Simulation summary

Formula & Space group & Case & Method & Result \\
\hline
rhombohedral Ni3Cu4 & R3m & - & PET-OMat-S (machine-learned potential) & lowest optical phonon at the zone centre (negative if imaginary) 53.55 cm⁻¹ \\
tetragonal CaFe2Si2 & I4/mmm & - & SOGGA11 & net magnetic moment 0.22 μB/atom \\
gamma-MoNi3 & - & +2.4% biaxial strain in the (001) plane, other dimensions held & MACE-MPA-0 (machine-learned potential) & energy relative to the unstrained cell 21.36 meV/atom; mean in-plane stress, positive in tension 11.24 GPa \\
monoclinic MoSSe & Pm & - & rev-vdW-DF2 & volume 19.3 Å³/atom \\
rhombohedral SrPdP2O6 & R3 & - & rSCAN & formation energy -2.07 eV/atom \\
orthorhombic ZrTa2C & Cmmm & - & HSE03 & calculated band gap 0.00 eV \\
VMoP2 & P63/mmc & - & r2SCAN & bulk modulus 203 GPa \\
orthorhombic BaGa4O7 & Pmn21 & -0.5% biaxial strain in the (001) plane & SevenNet-l3i5 (machine-learned potential) & volume 15.0 Å³/atom \\